Calculated properties

| compound | space group | case | expt. | theory | remark | formation enthalpy [eV per atom] |
|---|---|---|---|---|---|---|
| Ba5Zn3Cd3 | P-6m2 | - | - | optB86b-vdW | doubtful: it includes the strain energy of another functional's geometry | -0.25 |
| MgZn2Se2Te | Cmc21 | - | - | PBEsol | - | -0.74 |
| NaHgPbSb | F-43m | - | - | HSE06 | - | -0.18 |
| AgHg2InSe4 | I-42m | - | - | PBEsol | - | -0.29 |
| Mn3 Ti2 V6 Zr1 | Immm, No. 71 | - | - | r2SCAN | - | -0.01 |
| In5GaP6 | C2 | - | - | PBEsol | - | -0.23 |
| S3 Sb1 Sc4 Te1 | Cm, No. 8 | - | - | PBEsol | - | -1.61 |
| Hf3N | R-3c | - | - | r²SCAN+SOC | doubtful: it includes the strain energy of another functional's geometry | -1.03 |
| hexagonal zinc metatitanate | - | - | formation enthalpy -309.1 kcal/mol (298 K) | RPA@r²SCAN | doubtful: it includes the strain energy of another functional's geometry | -2.62 |
| Ba1 Sr1 Te2 | R3m, No. 160 | - | - | HSE06 | - | -1.94 |
| LaY5Sn3N2 | Imm2 | - | - | PBEsol | - | -1.11 |
| Ag4 Al1 Au1 Cu3 | Cm, No. 8 | - | - | SG4 | doubtful: it includes the strain energy of another functional's geometry | -0.02 |
| Cu4 Ge2 Hg2 S1 Te7 | P1, No. 1 | - | - | SG4 | doubtful: it includes the strain energy of another functional's geometry | -0.07 |
| B1 Cu1 S1 Se1 | I212121, No. 24 | - | - | HSE06 | - | -0.34 |
| Ba1 Li2 S1 Se1 Si1 Te2 | Cm, No. 8 | - | - | PBEsol | - | -1.08 |
| digallium pentatelluride (Ga2Te5) | C2/m, No. 12 | - | - | LDA | - | -0.21 |
| Cd2 Pb3 S8 Sn3 | Pmm2, No. 25 | - | - | SCAN+rVV10 | doubtful: it includes the strain energy of another functional's geometry | -0.54 |
| Ag1 Cu1 Mg1 Zn6 | Cm, No. 8 | - | - | HSE06 | doubtful: it includes the strain energy of another functional's geometry | -0.02 |
| Cl2 H1 La1 | R3m, No. 160 | - | - | r²SCAN+D3(BJ) | - | -2.17 |
| Ag1 Al4 Ge2 Y1 | R-3m, No. 166 | - | - | HSE06 | doubtful: it includes the strain energy of another functional's geometry | -0.31 |
| V3Mo5N8 | P-6m2 | - | - | PET-OMat-S (machine-learned potential) | - | -0.73 |
| Cl6 Fr2 Ni1 | Fm-3m, No. 225 | - | - | HSE06 | - | -1.26 |
| Hf3CoGe2 | Pnma | - | - | LDA | doubtful: it includes the strain energy of another functional's geometry | -0.69 |
| Mn1 Ni6 Sc4 Ti1 | P-3m1, No. 164 | - | - | MACE-MPA-0 (machine-learned potential) | - | -0.44 |
| Al1 Ga1 Se3 | C2/m, No. 12 | - | - | rev-vdW-DF2 | - | -0.62 |
| ScCr5 | C2/m | - | - | PBEsol | - | 0.23 |
| Al4NP3 | R3m | - | - | MACE-MPA-0+D3(BJ) (machine-learned potential) | - | -0.61 |
| Mg3Sc4Rh | P4/mmm | - | - | r²SCAN+D3(BJ)-ATM | doubtful: it includes the strain energy of another functional's geometry | -0.30 |
| Cd3 In1 Ir2 Sr4 | Cm, No. 8 | - | - | PBEsol | - | -0.27 |
| Au2 F8 Sn1 | P-1, No. 2 | two-dimensional (2D) nanosheet, thickness 1 layer | - | r²SCAN+D3(BJ) | - | -1.67 |
| Sb2 Ti1 Zr1 | P21, No. 4 | - | - | PET-OMat-S (machine-learned potential) | - | -0.58 |
| Mo2 Ta1 W1 | P4/mmm, No. 123 | - | - | r2SCAN | - | -0.14 |